crystal	case	method	remark	result
the reaction SiI2N(CH3)2* → N(CH3)2* + SiI2* on Si-terminated C54-TiSi2(111)	-	r2SCAN+rVV10//rev-vdW-DF2	not checked against measurements	reaction energy (each species adsorbed separately) 0.21 eV
amorphous phase of Hf2Si2O5N2	reaction Si-N + NH3 → Si-NH2 + H-N of one molecule with one Si-N bond, at one 1.78 Å bond picked for a low transition state and for a low product, with the attacked Si bonded to 3 O and 1 N, and the leaving N to 3 Si at angles of 116° and 120° to the bond	r2SCAN+rVV10	this method missed its lab check on reaction energies; a learned potential made the glass; other bonds change too; the search is unsure in glasses with a metal	reaction energy (from the free gas and the empty glass, negative if favourable) -1.48 eV
reaction AlCl* → Al* + Cl* on the Al/Co-terminated CoAl(110) surface	-	optB88-vdW//rev-vdW-DF2	this method puts whole depositions too far uphill	reaction energy (each species adsorbed separately) 0.57 eV
surface reaction MoOCl4_ads → MoCl4_ads + O_ads on Mo(110) with 5.3 × 10¹⁴ cm⁻² of preadsorbed Cl	slab area 1.12 × 10⁻¹⁴ cm² per cell	r2SCAN+rVV10//rev-vdW-DF2	this method puts whole depositions too far uphill; the layer rearranges into a higher form than its reference, and a lower one may exist; it may split as it lands	reaction energy (each species adsorbed separately) -1.05 eV